Relaxed structures from a DFT study of Zr at the coincidence interface of Al(111) with Ti-terminated TiN(111)

They can include metastable forms and reference structures, such as a clean host or a free molecule. Learned potentials proposed many of the starting structures, and made any amorphous part.

A periodic cell (Al76N36Ti48Zr), relaxed in r2SCAN with the first 37 atoms held:
161
Lattice="9.8873 2.4465 0 -7.0623 7.3394 0 0 0 23.5013" pbc="T T T"
N 0.51 1.651 18.989
N 8.289 2.084 19.009
N -2.309 2.472 18.959
N 5.453 2.889 18.996
N 2.589 3.69 18.996
N -0.232 4.516 18.959
N -3.041 5.292 18.959
N 4.726 5.708 18.989
N -5.85 6.094 19.009
N 1.867 6.548 19.009
N -0.931 7.368 18.989
N -3.736 8.148 18.996
Ti -0.648 2.906 20.138
Ti -3.495 3.637 20.138
Ti -1.439 5.737 20.138
Ti 3.514 6.868 20.136
Ti -6.95 7.361 20.136
Ti 0.68 7.838 20.136
Ti 4.964 1.277 20.159
Ti 2.175 2.038 20.159
Ti 7.121 3.331 20.173
Ti 4.229 4.073 20.159
Ti 1.371 4.913 20.173
Ti -4.187 6.482 20.173
Al 6.525 2.104 22.445
Al 3.789 2.462 22.415
Al 0.879 2.618 22.442
Al 5.379 4.905 22.442
Al 2.732 5.011 22.445
Al -1.953 7.204 22.442
Al -4.951 7.612 22.445
Al -1.913 2.465 22.463
Al -0.424 4.862 22.463
Al -3.245 4.953 22.463
Al 9.144 2.446 22.593
Al 1.126 7.108 22.593
Al 3.923 7.619 22.593
Al -0.471 1.65 1.288
Al 5.183 1.63 1.281
Al 2.366 1.672 1.279
Al -1.861 4.095 1.296
Al 0.995 4.097 1.264
Al 3.816 4.087 1.283
Al 6.603 4.062 1.268
Al -0.441 6.522 1.284
Al 2.433 6.526 1.345
Al -6.12 6.593 1.344
Al -3.296 6.566 1.267
Al 5.214 6.56 1.292
Al 0.926 8.941 1.345
Al 0.971 0.841 3.593
Al -0.444 3.271 3.579
Al 2.38 3.266 3.58
Al 5.181 3.28 3.58
Al 8.001 3.286 3.575
Al -4.676 5.744 3.573
Al -1.858 5.741 3.579
Al 0.965 5.707 3.576
Al 3.786 5.71 3.597
Al 6.598 5.724 3.579
Al -3.269 8.19 3.581
Al -0.465 8.177 3.597
Al 2.371 8.173 3.603
Al -1.874 2.455 5.862
Al 0.966 2.474 5.916
Al 3.779 2.469 5.932
Al 6.583 2.487 5.894
Al 9.44 2.48 5.859
Al -3.291 4.927 5.864
Al -0.443 4.92 5.862
Al 2.364 4.887 5.898
Al 5.19 4.901 5.911
Al 3.782 7.346 5.862
Al -4.669 7.373 5.898
Al -1.88 7.373 5.911
Al 0.941 7.367 5.861
Al -6.149 6.58 8.112
Al 2.418 6.561 8.113
Al 0.945 8.944 8.111
Al -0.469 1.614 8.181
Al 6.59 4.048 8.233
Zr -1.87 4.099 8.221
Al 1.004 4.112 8.232
Al -3.323 6.581 8.232
Al -0.423 6.561 8.177
Al 5.165 6.573 8.173
Al 5.172 1.614 8.273
Al 2.343 1.687 8.271
Al 3.822 4.104 8.27
Al 5.451 2.953 10.636
Al 2.535 3.668 10.636
Al -3.685 8.132 10.637
Al 0.551 1.592 10.656
Al 8.317 2.12 10.671
Al -2.289 2.511 10.656
Al -0.273 4.523 10.655
Al -3.018 5.269 10.656
Al 4.647 5.711 10.654
Al -5.835 6.067 10.672
Al 1.829 6.565 10.672
Al -0.892 7.449 10.656
Ti 0.033 0.016 12.872
Ti 4.97 1.262 12.857
Ti 2.151 2.053 12.857
Ti -0.676 2.87 12.894
Ti 7.084 3.295 12.858
Ti -3.522 3.69 12.893
Ti 4.244 4.098 12.856
Ti 1.426 4.913 12.858
Ti -1.388 5.745 12.893
Ti -4.207 6.544 12.858
Ti 3.541 6.95 12.871
Ti 0.73 7.785 12.871
N 1.679 0.423 14.034
N -1.152 1.24 14.029
N 6.616 1.664 14.034
N 3.789 2.469 14.034
N 0.971 3.28 14.03
N -1.862 4.1 14.031
N 5.9 4.503 14.03
N -4.692 4.916 14.029
N 3.072 5.319 14.034
N 0.262 6.144 14.03
N -2.567 6.963 14.031
N 2.377 8.177 14.034
Ti 3.322 0.835 15.244
Ti 0.498 1.65 15.246
Ti 8.268 2.064 15.246
Ti -2.328 2.466 15.248
Ti 5.437 2.88 15.243
Ti 2.608 3.689 15.244
Ti -0.213 4.51 15.248
Ti -3.041 5.32 15.248
Ti 4.727 5.727 15.246
Ti -5.862 6.13 15.245
Ti 1.899 6.549 15.245
Ti -0.919 7.366 15.247
N 0.029 0.016 16.513
N 4.968 1.248 16.514
N 2.146 2.054 16.514
N -0.679 2.872 16.504
N 7.088 3.285 16.509
N -3.513 3.685 16.504
N 4.255 4.095 16.514
N 1.43 4.913 16.509
N -1.392 5.733 16.504
N -4.213 6.539 16.51
N 3.548 6.947 16.513
N 0.728 7.773 16.513
Ti -1.146 1.236 17.782
Ti 6.62 1.662 17.777
Ti 3.789 2.464 17.779
Ti 0.968 3.275 17.777
Ti -1.861 4.094 17.767
Ti 5.903 4.501 17.778
Ti -4.694 4.904 17.782
Ti 3.068 5.317 17.777
Ti 0.257 6.143 17.782
Ti -2.566 6.953 17.777
Ti -5.384 7.752 17.778
Ti 2.377 8.172 17.784

A periodic cell (Al76N36Ti48Zr), relaxed in r2SCAN with the first 37 atoms held:
161
Lattice="9.8873 2.4465 0 -7.0623 7.3394 0 0 0 23.5013" pbc="T T T"
N 0.51 1.651 18.989
N 8.289 2.084 19.009
N -2.309 2.472 18.959
N 5.453 2.889 18.996
N 2.589 3.69 18.996
N -0.232 4.516 18.959
N -3.041 5.292 18.959
N 4.726 5.708 18.989
N -5.85 6.094 19.009
N 1.867 6.548 19.009
N -0.931 7.368 18.989
N -3.736 8.148 18.996
Ti -0.648 2.906 20.138
Ti -3.495 3.637 20.138
Ti -1.439 5.737 20.138
Ti 3.514 6.868 20.136
Ti -6.95 7.361 20.136
Ti 0.68 7.838 20.136
Ti 4.964 1.277 20.159
Ti 2.175 2.038 20.159
Ti 7.121 3.331 20.173
Ti 4.229 4.073 20.159
Ti 1.371 4.913 20.173
Ti -4.187 6.482 20.173
Al 6.525 2.104 22.445
Al 3.789 2.462 22.415
Al 0.879 2.618 22.442
Al 5.379 4.905 22.442
Al 2.732 5.011 22.445
Al -1.953 7.204 22.442
Al -4.951 7.612 22.445
Al -1.913 2.465 22.463
Al -0.424 4.862 22.463
Al -3.245 4.953 22.463
Al 9.144 2.446 22.593
Al 1.126 7.108 22.593
Al 3.923 7.619 22.593
Al -0.496 1.587 1.301
Al 2.345 1.603 1.29
Al 5.161 1.556 1.278
Al -1.889 4.038 1.289
Al 0.964 4.03 1.28
Al 3.78 4.01 1.28
Al 6.575 3.991 1.263
Al -3.319 6.502 1.277
Al -0.459 6.458 1.309
Al 2.395 6.453 1.342
Al 5.177 6.491 1.287
Al 0.903 8.875 1.336
Al -6.154 6.52 1.354
Al 0.92 0.737 3.611
Al 2.345 3.147 3.587
Al -0.487 3.174 3.574
Al 5.152 3.157 3.576
Al 7.965 3.175 3.574
Al -4.729 5.623 3.579
Al -1.906 5.627 3.606
Al 0.928 5.598 3.609
Al 3.755 5.584 3.584
Al 6.56 5.614 3.553
Al -3.308 8.068 3.6
Al -0.5 8.062 3.622
Al 2.319 8.054 3.6
Al 3.724 7.187 5.849
Al -1.92 2.32 5.87
Al 0.922 2.312 5.911
Al 6.54 2.341 5.903
Al 9.35 2.329 5.868
Al -0.507 4.733 5.901
Al 2.334 4.725 5.886
Al 5.15 4.744 5.882
Al -3.323 4.757 5.874
Al -4.749 7.209 5.889
Al -1.928 7.199 5.944
Al 0.887 7.196 5.897
Al 3.753 2.299 5.955
Al 2.373 6.339 8.099
Al 5.148 6.396 8.129
Al 3.675 8.828 8.085
Al -0.572 1.413 8.209
Al 2.25 1.473 8.248
Al -1.962 3.833 8.214
Al 0.974 3.845 8.239
Al 6.533 3.91 8.231
Al -3.436 6.389 8.182
Al 0.842 8.786 8.155
Al 5.094 1.442 8.331
Al 3.786 3.941 8.257
Zr -0.534 6.249 8.326
Al 0.55 1.677 10.646
Al -2.319 2.488 10.633
Al 5.399 2.984 10.639
Al -2.919 5.319 10.594
Al 4.634 5.74 10.639
Al 3.348 0.844 10.652
Al 8.371 2.18 10.663
Al 2.556 3.707 10.671
Al -0.192 4.492 10.662
Al -5.816 6.114 10.657
Al 1.717 6.569 10.661
Al -0.897 7.576 10.722
Ti -3.505 3.721 12.845
Ti -4.193 6.566 12.847
Ti 3.543 6.974 12.849
Ti 0.044 0.052 12.871
Ti 4.963 1.287 12.877
Ti 2.148 2.08 12.874
Ti -0.68 2.898 12.864
Ti 7.083 3.31 12.856
Ti 4.26 4.123 12.869
Ti 1.441 4.933 12.892
Ti -1.374 5.767 12.882
Ti 0.738 7.815 12.901
N 1.687 0.441 14.032
N -1.149 1.263 14.028
N 6.615 1.683 14.041
N 3.788 2.494 14.045
N 0.968 3.297 14.035
N -1.857 4.122 14.021
N 5.911 4.531 14.024
N -4.687 4.931 14.014
N 3.086 5.343 14.035
N 0.266 6.165 14.04
N -2.559 6.977 14.034
N 2.39 8.201 14.033
Ti 3.321 0.848 15.248
Ti 0.5 1.668 15.247
Ti 8.271 2.08 15.249
Ti -2.327 2.484 15.237
Ti 5.444 2.894 15.249
Ti -0.211 4.523 15.247
Ti -3.038 5.333 15.238
Ti 4.731 5.745 15.237
Ti -5.858 6.147 15.237
Ti 2.614 3.707 15.253
Ti 1.911 6.566 15.251
Ti -0.916 7.38 15.253
N 0.033 0.025 16.512
N 4.971 1.259 16.516
N 2.147 2.064 16.515
N -0.678 2.883 16.502
N 7.092 3.296 16.509
N -3.508 3.696 16.499
N 4.258 4.109 16.514
N 1.432 4.925 16.511
N -1.392 5.742 16.504
N -4.21 6.547 16.507
N 3.554 6.958 16.512
N 0.732 7.784 16.515
Ti 1.68 0.418 17.778
Ti -1.145 1.241 17.78
Ti 6.621 1.667 17.781
Ti 3.79 2.468 17.78
Ti 0.969 3.279 17.778
Ti -1.86 4.098 17.765
Ti 5.904 4.506 17.775
Ti -4.692 4.908 17.777
Ti 3.07 5.321 17.78
Ti 0.258 6.147 17.784
Ti -2.565 6.957 17.777
Ti 2.379 8.177 17.785

A periodic cell (Al76N36Ti48Zr), relaxed in r2SCAN with the first 37 atoms held:
161
Lattice="9.8873 2.4465 0 -7.0623 7.3394 0 0 0 23.5013" pbc="T T T"
N 0.51 1.651 18.989
N 8.289 2.084 19.009
N -2.309 2.472 18.959
N 5.453 2.889 18.996
N 2.589 3.69 18.996
N -0.232 4.516 18.959
N -3.041 5.292 18.959
N 4.726 5.708 18.989
N -5.85 6.094 19.009
N 1.867 6.548 19.009
N -0.931 7.368 18.989
N -3.736 8.148 18.996
Ti -0.648 2.906 20.138
Ti -3.495 3.637 20.138
Ti -1.439 5.737 20.138
Ti 3.514 6.868 20.136
Ti -6.95 7.361 20.136
Ti 0.68 7.838 20.136
Ti 4.964 1.277 20.159
Ti 2.175 2.038 20.159
Ti 7.121 3.331 20.173
Ti 4.229 4.073 20.159
Ti 1.371 4.913 20.173
Ti -4.187 6.482 20.173
Al 6.525 2.104 22.445
Al 3.789 2.462 22.415
Al 0.879 2.618 22.442
Al 5.379 4.905 22.442
Al 2.732 5.011 22.445
Al -1.953 7.204 22.442
Al -4.951 7.612 22.445
Al -1.913 2.465 22.463
Al -0.424 4.862 22.463
Al -3.245 4.953 22.463
Al 9.144 2.446 22.593
Al 1.126 7.108 22.593
Al 3.923 7.619 22.593
Al 1.109 4.132 1.249
Al -0.355 1.667 1.281
Al 2.482 1.709 1.279
Al 5.295 1.67 1.3
Al -1.757 4.114 1.284
Al 3.924 4.123 1.285
Al 6.709 4.093 1.27
Al -6.006 6.621 1.349
Al -3.183 6.596 1.285
Al -0.334 6.552 1.302
Al 2.532 6.563 1.35
Al 5.31 6.587 1.3
Al 1.046 8.972 1.36
Al -0.265 3.334 3.548
Al 1.163 0.922 3.585
Al -3.109 3.317 3.564
Al 2.573 3.348 3.584
Al 5.382 3.33 3.594
Al 8.199 3.338 3.577
Al -4.501 5.795 3.582
Al -1.691 5.775 3.57
Al 1.147 5.76 3.604
Al 3.983 5.764 3.617
Al -3.083 8.242 3.598
Al -0.279 8.209 3.614
Al 2.561 8.227 3.626
Al 9.689 2.573 5.841
Al 4.054 2.539 5.944
Al 6.852 2.523 5.884
Al -1.628 2.551 5.852
Al 1.212 2.575 5.883
Al -3.009 4.988 5.877
Al -0.224 4.977 5.883
Al 2.643 4.966 5.929
Al 5.44 4.991 5.948
Al -1.603 7.42 5.919
Al 1.23 7.396 5.905
Al -4.42 7.479 5.877
Al 4.081 7.46 5.875
Al -0.223 1.754 8.126
Al -5.766 6.748 8.094
Al 1.261 9.061 8.086
Al 2.619 1.779 8.25
Al 6.918 4.123 8.183
Al -1.557 4.185 8.237
Al 1.253 4.182 8.239
Al -2.932 6.689 8.239
Al 5.662 6.673 8.236
Al 5.514 1.672 8.254
Al 4.146 4.102 8.307
Al -0.063 6.583 8.266
Zr 2.873 6.661 8.271
Al -2.341 2.509 10.639
Al 2.558 3.684 10.624
Al -0.263 4.453 10.643
Al -3.056 5.306 10.637
Al 4.596 5.729 10.625
Al -3.773 8.082 10.644
Al 3.883 8.48 10.65
Al 0.507 1.562 10.658
Al 8.202 2.072 10.693
Al 5.422 2.94 10.652
Al 1.655 6.539 10.728
Al -1.015 7.422 10.652
Ti 4.92 1.246 12.868
Ti 2.108 2.041 12.86
Ti 9.87 2.45 12.873
Ti -0.724 2.856 12.866
Ti 7.042 3.287 12.874
Ti 4.214 4.092 12.859
Ti 1.39 4.89 12.88
Ti -1.427 5.724 12.861
Ti 6.324 6.132 12.851
Ti -4.264 6.526 12.859
Ti 3.498 6.934 12.897
Ti 0.674 7.773 12.897
N 1.64 0.415 14.029
N -1.185 1.233 14.033
N 6.572 1.657 14.04
N 3.754 2.46 14.035
N 0.929 3.261 14.03
N -1.899 4.089 14.019
N 5.87 4.502 14.03
N 3.042 5.305 14.043
N 0.222 6.129 14.033
N -2.605 6.944 14.023
N 5.16 7.348 14.03
N 2.338 8.168 14.045
Ti 3.29 0.826 15.244
Ti 0.469 1.642 15.243
Ti -2.357 2.46 15.24
Ti 5.409 2.869 15.246
Ti 2.582 3.679 15.247
Ti -0.242 4.5 15.243
Ti -3.069 5.312 15.239
Ti 4.703 5.719 15.246
Ti -0.951 7.355 15.247
Ti 8.236 2.056 15.253
Ti -5.89 6.127 15.25
Ti 1.873 6.538 15.255
N 0.01 0.011 16.515
N 4.948 1.243 16.513
N 2.127 2.047 16.514
N -0.698 2.866 16.502
N 7.069 3.282 16.51
N -3.529 3.681 16.502
N 4.236 4.091 16.515
N 1.411 4.907 16.51
N -1.41 5.725 16.501
N -4.231 6.532 16.509
N 3.53 6.941 16.515
N 0.708 7.767 16.516
Ti -1.153 1.235 17.782
Ti 6.611 1.659 17.779
Ti 3.782 2.461 17.78
Ti 0.96 3.272 17.776
Ti -1.869 4.092 17.763
Ti 5.896 4.499 17.776
Ti -4.7 4.902 17.782
Ti 3.06 5.313 17.781
Ti 0.248 6.14 17.783
Ti -2.574 6.95 17.775
Ti -5.392 7.751 17.778
Ti 2.369 8.169 17.788

A periodic cell (Al76N36Ti48Zr), relaxed in r2SCAN with the first 37 atoms held:
161
Lattice="9.8873 2.4465 0 -7.0623 7.3394 0 0 0 23.5013" pbc="T T T"
N 0.51 1.651 18.989
N 8.289 2.084 19.009
N -2.309 2.472 18.959
N 5.453 2.889 18.996
N 2.589 3.69 18.996
N -0.232 4.516 18.959
N -3.041 5.292 18.959
N 4.726 5.708 18.989
N -5.85 6.094 19.009
N 1.867 6.548 19.009
N -0.931 7.368 18.989
N -3.736 8.148 18.996
Ti -0.648 2.906 20.138
Ti -3.495 3.637 20.138
Ti -1.439 5.737 20.138
Ti 3.514 6.868 20.136
Ti -6.95 7.361 20.136
Ti 0.68 7.838 20.136
Ti 4.964 1.277 20.159
Ti 2.175 2.038 20.159
Ti 7.121 3.331 20.173
Ti 4.229 4.073 20.159
Ti 1.371 4.913 20.173
Ti -4.187 6.482 20.173
Al 6.525 2.104 22.445
Al 3.789 2.462 22.415
Al 0.879 2.618 22.442
Al 5.379 4.905 22.442
Al 2.732 5.011 22.445
Al -1.953 7.204 22.442
Al -4.951 7.612 22.445
Al -1.913 2.465 22.463
Al -0.424 4.862 22.463
Al -3.245 4.953 22.463
Al 9.144 2.446 22.593
Al 1.126 7.108 22.593
Al 3.923 7.619 22.593
Al 5.183 1.64 1.286
Al -0.464 1.66 1.283
Al 2.372 1.687 1.279
Al -1.854 4.104 1.286
Al 1.003 4.109 1.268
Al 3.821 4.095 1.28
Al 6.609 4.075 1.274
Al -0.437 6.533 1.292
Al 2.435 6.541 1.338
Al -6.12 6.603 1.343
Al -3.292 6.574 1.264
Al 5.221 6.566 1.292
Al 0.927 8.952 1.348
Al 0.979 0.867 3.591
Al -0.434 3.29 3.566
Al 2.394 3.295 3.592
Al 5.202 3.294 3.596
Al 8.017 3.301 3.585
Al 0.984 5.736 3.584
Al 3.819 5.739 3.588
Al 6.628 5.739 3.571
Al -4.667 5.756 3.574
Al -1.863 5.751 3.568
Al -3.262 8.205 3.593
Al -0.456 8.178 3.61
Al 2.38 8.196 3.614
Al -0.451 4.924 5.821
Al -1.845 2.489 5.89
Al 0.984 2.483 5.892
Al 3.814 2.477 5.94
Al 6.608 2.475 5.904
Al 9.444 2.506 5.884
Al -3.271 4.94 5.873
Al 2.423 4.936 5.87
Al 5.225 4.927 5.912
Al -4.672 7.403 5.904
Al -1.859 7.357 5.917
Al 0.964 7.354 5.88
Al 3.819 7.395 5.879
Al 1.11 4.11 8.06
Al 2.459 6.574 8.123
Al -6.149 6.671 8.143
Al 0.957 8.968 8.13
Al -0.506 1.802 8.243
Al -1.945 4.135 8.159
Al 6.606 4.086 8.201
Al -0.407 6.486 8.18
Al -3.32 6.623 8.21
Al 5.224 6.651 8.202
Al 5.225 1.603 8.266
Al 2.369 1.711 8.258
Al 3.891 4.127 8.252
Zr -0.27 4.547 10.408
Al -2.326 2.46 10.614
Al 5.459 2.954 10.629
Al 2.564 3.684 10.605
Al -3.089 5.307 10.612
Al -0.917 7.442 10.641
Al -3.693 8.138 10.638
Al 0.545 1.568 10.66
Al 8.3 2.104 10.694
Al 4.658 5.718 10.65
Al 1.879 6.58 10.69
Al 4.041 8.51 10.674
Ti 2.135 2.071 12.847
Ti -3.501 3.699 12.843
Ti 0.025 0.018 12.884
Ti 4.961 1.262 12.864
Ti -0.687 2.863 12.867
Ti 7.079 3.289 12.875
Ti 4.25 4.103 12.862
Ti 1.44 4.916 12.864
Ti -1.41 5.746 12.861
Ti -4.218 6.553 12.873
Ti 3.547 6.953 12.885
Ti 0.717 7.761 12.867
N 1.673 0.432 14.034
N -1.155 1.241 14.036
N 6.613 1.657 14.032
N 3.783 2.471 14.032
N 0.961 3.282 14.032
N -1.861 4.1 14.025
N 5.901 4.512 14.025
N -4.686 4.912 14.028
N 3.077 5.321 14.039
N 0.25 6.137 14.033
N -2.571 6.963 14.034
N 2.369 8.175 14.037
Ti 3.315 0.838 15.245
Ti 0.494 1.648 15.247
Ti 8.262 2.06 15.249
Ti -2.334 2.463 15.242
Ti 5.436 2.877 15.247
Ti 2.612 3.692 15.247
Ti -0.216 4.51 15.236
Ti -3.045 5.321 15.242
Ti 4.729 5.727 15.243
Ti 1.904 6.549 15.25
Ti -0.926 7.369 15.246
Ti -5.865 6.134 15.252
N 0.027 0.016 16.513
N 4.965 1.249 16.514
N 2.142 2.056 16.513
N -0.682 2.873 16.502
N 7.086 3.285 16.509
N -3.511 3.687 16.5
N 4.254 4.096 16.513
N 1.428 4.913 16.509
N -1.394 5.732 16.502
N -4.215 6.539 16.509
N 3.548 6.946 16.514
N 0.725 7.77 16.513
Ti -1.147 1.237 17.781
Ti 6.619 1.662 17.779
Ti 3.788 2.464 17.779
Ti 0.967 3.276 17.776
Ti -1.861 4.094 17.763
Ti 5.903 4.501 17.775
Ti -4.694 4.903 17.78
Ti 3.068 5.316 17.779
Ti 0.255 6.141 17.78
Ti -2.567 6.953 17.776
Ti -5.385 7.753 17.779
Ti 2.376 8.172 17.785

A periodic cell (Al76N36Ti48Zr), relaxed in r2SCAN with the first 37 atoms held:
161
Lattice="9.8873 2.4465 0 -7.0623 7.3394 0 0 0 23.5013" pbc="T T T"
N 0.51 1.651 18.989
N 8.289 2.084 19.009
N -2.309 2.472 18.959
N 5.453 2.889 18.996
N 2.589 3.69 18.996
N -0.232 4.516 18.959
N -3.041 5.292 18.959
N 4.726 5.708 18.989
N -5.85 6.094 19.009
N 1.867 6.548 19.009
N -0.931 7.368 18.989
N -3.736 8.148 18.996
Ti -0.648 2.906 20.138
Ti -3.495 3.637 20.138
Ti -1.439 5.737 20.138
Ti 3.514 6.868 20.136
Ti -6.95 7.361 20.136
Ti 0.68 7.838 20.136
Ti 4.964 1.277 20.159
Ti 2.175 2.038 20.159
Ti 7.121 3.331 20.173
Ti 4.229 4.073 20.159
Ti 1.371 4.913 20.173
Ti -4.187 6.482 20.173
Al 6.525 2.104 22.445
Al 3.789 2.462 22.415
Al 0.879 2.618 22.442
Al 5.379 4.905 22.442
Al 2.732 5.011 22.445
Al -1.953 7.204 22.442
Al -4.951 7.612 22.445
Al -1.913 2.465 22.463
Al -0.424 4.862 22.463
Al -3.245 4.953 22.463
Al 9.144 2.446 22.593
Al 1.126 7.108 22.593
Al 3.923 7.619 22.593
Al -0.456 1.636 1.292
Al 5.194 1.624 1.283
Al 2.383 1.661 1.278
Al -1.842 4.085 1.288
Al 1.012 4.09 1.257
Al 3.832 4.075 1.278
Al 6.617 4.051 1.275
Al -0.426 6.518 1.29
Al 2.45 6.519 1.34
Al 5.228 6.546 1.284
Al -6.104 6.582 1.339
Al -3.269 6.557 1.269
Al 0.946 8.935 1.342
Al 0.998 0.831 3.611
Al 2.416 3.238 3.561
Al -0.414 3.257 3.579
Al 5.228 3.265 3.602
Al 8.04 3.261 3.591
Al -4.623 5.741 3.554
Al -1.819 5.713 3.58
Al 0.993 5.686 3.569
Al 3.848 5.692 3.583
Al 6.647 5.704 3.579
Al -3.235 8.168 3.6
Al -0.451 8.157 3.59
Al 2.41 8.166 3.591
Al 2.432 4.809 5.802
Al 0.957 7.336 5.778
Al 3.914 7.366 5.784
Al -1.82 2.438 5.911
Al 1.008 2.437 5.927
Al 6.645 2.446 5.921
Al 9.467 2.429 5.888
Al -3.196 4.888 5.898
Al -0.398 4.879 5.913
Al 5.249 4.887 5.931
Al -1.829 7.339 5.918
Al -4.628 7.364 5.909
Al 3.844 2.443 5.961
Al 2.504 6.485 7.768
Al -6.083 6.506 8.118
Al -0.464 1.598 8.207
Al -0.388 6.471 8.204
Al -3.247 6.564 8.244
Al 5.279 6.583 8.201
Al 1.008 8.826 8.154
Al 5.217 1.604 8.257
Al 2.357 1.695 8.288
Al 6.659 4.027 8.253
Al -1.82 4.066 8.261
Al 3.883 4.126 8.306
Al 1.062 4.152 8.263
Zr 1.755 6.617 10.344
Al -2.3 2.509 10.637
Al 5.433 2.96 10.64
Al 2.543 3.66 10.648
Al -0.29 4.489 10.635
Al -3.051 5.273 10.633
Al -3.704 8.117 10.637
Al 0.528 1.628 10.669
Al 8.268 2.173 10.687
Al 4.683 5.733 10.669
Al -5.82 6.099 10.701
Al -0.974 7.469 10.651
Ti -1.381 5.751 12.846
Ti 0.014 0.015 12.872
Ti 4.953 1.268 12.871
Ti 2.138 2.059 12.867
Ti -0.689 2.877 12.879
Ti 7.069 3.302 12.878
Ti -3.521 3.698 12.873
Ti 4.235 4.11 12.863
Ti 1.42 4.911 12.865
Ti -4.216 6.553 12.876
Ti 3.545 6.957 12.875
Ti 0.708 7.794 12.866
N 1.666 0.429 14.036
N -1.158 1.247 14.033
N 6.605 1.667 14.04
N 3.78 2.476 14.041
N 0.96 3.284 14.035
N -1.866 4.109 14.023
N 5.892 4.514 14.035
N -4.696 4.917 14.034
N 3.067 5.325 14.036
N 0.254 6.148 14.028
N -2.569 6.96 14.031
N 2.367 8.178 14.037
Ti 0.491 1.655 15.247
Ti 8.259 2.067 15.249
Ti -2.335 2.47 15.247
Ti 5.432 2.881 15.249
Ti 2.603 3.693 15.249
Ti -0.222 4.511 15.243
Ti -3.044 5.322 15.242
Ti 4.724 5.731 15.249
Ti 1.897 6.551 15.24
Ti -0.928 7.369 15.244
Ti 3.312 0.84 15.251
Ti -5.865 6.139 15.25
N 0.024 0.018 16.514
N 4.964 1.25 16.515
N 2.141 2.056 16.515
N -0.683 2.875 16.503
N 7.085 3.288 16.511
N -3.514 3.689 16.503
N 4.249 4.099 16.515
N 1.425 4.916 16.51
N -1.394 5.735 16.501
N -4.216 6.539 16.51
N 3.544 6.949 16.515
N 0.724 7.775 16.514
Ti 1.677 0.414 17.779
Ti -1.147 1.238 17.782
Ti 6.618 1.662 17.779
Ti 3.787 2.465 17.78
Ti 0.966 3.276 17.776
Ti -1.862 4.096 17.765
Ti 5.901 4.503 17.777
Ti -4.695 4.905 17.781
Ti 3.066 5.318 17.779
Ti 0.256 6.143 17.779
Ti -2.567 6.954 17.775
Ti 2.374 8.172 17.784
